ZnPtNiZr (I-4m2)
functional: DFT-r2SCAN
Zr 4d partial density of states at the Fermi level per eV per Zr atom: 0.47
Ni 3d partial density of states at the Fermi level per eV per Ni atom: 0.38
Pt 5d partial density of states at the Fermi level per eV per Pt atom: 0.14
Zn 3d partial density of states at the Fermi level per eV per Zn atom: 0.008

PaAg6Cl12 (R-3)
functional: r2SCAN+rVV10
intraband plasma frequency: 0.97 eV
v_F,rms: 1.29 ×10⁵ m/s
interconnect figure of merit ρλ: 75.3 ×10⁻¹⁶ Ω m²
ω_p,min: 0.24 eV
maximum plasma frequency: 1.18 eV
resistivity–mean free path product along the best axis: 52.0 ×10⁻¹⁶ Ω m²

Zn5Mg12Ba2 (R-3m)
functional: DFT-r2SCAN
electronic density of states at the Fermi level N(E_F): 0.51 per eV per atom

AuRb4ICl2 (P2/m)
functional: r2SCAN+rVV10
average electron effective mass: 0.77 m_0